Calculations on Sb incorporated on the S sublattice (site 1 of 4) in trigonal CdZn<sub>2</sub>S<sub>2</sub>Te (P3m1) (site fraction 1/12) with GGA-PBEsol yield a lattice parameter along the a axis of 4.043 Å, a cell length c of 20.32 Å, an average nearest-neighbor distance at the 4-coordinate dopant site of 2.618 Å and a relative change in mean atomic volume of 1.255 %.

With GGA-PBEsol, we obtain for Ga3Al3As4P2 (P1) a low-frequency dielectric constant of 12.8.

With MACE-MPA-0 (machine-learned potential), we obtain for a neutral N vacancy in rhombohedral Al<sub>2</sub>NP (R3m) (28 atoms per supercell, pure elements as reference) an energy of formation of 3.57 eV.

Calculations on tetragonal SnGeO<sub>4</sub>(1 0 0) (P-42<sub>1</sub>m) (4.6 Å thick) with GGA-PBEsol yield a VBM depth below vacuum of 8.42 eV.

Calculations on Lu incorporated on the Zr sublattice (4-fold site) in tetragonal Zr<sub>3</sub>GeO<sub>8</sub> (I-42m) (site fraction 1/6) with r²SCAN yield a total magnetization of the cell of 1 μB and a maximum atom-resolved spin moment of 0.104 μB.

Calculations on a neutral Li interstitial in hexagonal InGaS<sub>2</sub> (P-6m2) (32 atoms per supercell, pure elements as reference) with DFT-LDA (remark: doubtful: it includes the strain energy of another functional's geometry) yield an energy of formation of -0.88 eV.

With rev-vdW-DF2, we obtain for a neutral Se vacancy (next to 3 Ge and 3 Sn) in rhombohedral SnGe<sub>3</sub>Se<sub>2</sub>Te<sub>2</sub> (R3m) (supercell of 32 atoms) an average outward breathing displacement of the defect's nearest neighbours of -0.137 Å and a maximum atomic displacement in the host lattice of 0.226 Å.

Calculations on a film with its surfaces parallel to the (111) planes of La<sub>3</sub>In (~9 Å thick) with optB88-vdW yield a WF of 3.35 eV.

With r²SCAN+rVV10, we obtain for Bi substituting for Te in SnPbTe2 (R-3m) (1 in 14) an energy of substitution of 1.32 eV.

Calculations on triclinic Ti<sub>2</sub>SnGeO<sub>8</sub> (P-1) with SCAN yield a CBM effective mass of 1.06 m₀.

With HSE06@PBE, we obtain for RbGaF4 (I-4m2) a calculated band-gap energy of 7.63 eV.

With GGA-PBE, we obtain for the (101) surface of PdPb2 (I4/mcm) (4.5 Å film) a density of states within about 0.2 eV of the Fermi energy of 0.512 states/eV per atom.

Calculations on Pd with revTPSS (remark: doubtful) yield a density of states within about 0.4 eV of the Fermi energy of 1.594 states/eV per atom.

Calculations on rhombohedral LiGaS<sub>2</sub>(11-20) (R3m) (7.2 Å thick) with HSE06@PBE yield a VBM depth below vacuum of 7.12 eV.

With GGA-PBEsol, we obtain for zinc-blende CdSe(1 1 0) (F-43m) (8.8 Å thick) (remark: doubtful: it includes the strain energy of another functional's geometry) a surface energy γ of 0.33 J m-2.

With HSE, we obtain for a neutral Si vacancy in orthorhombic SnSiO<sub>4</sub> (Cmmm) (supercell of 24 atoms) a calculated widest band gap in the vicinity of the Fermi level of 2.887 eV, a calculated E<sub>LUMO</sub> − E<sub>HOMO</sub> of 0.000 eV, a total magnetization of the cell of 3.999 μB and a maximum atom-resolved spin moment of 0.550 μB.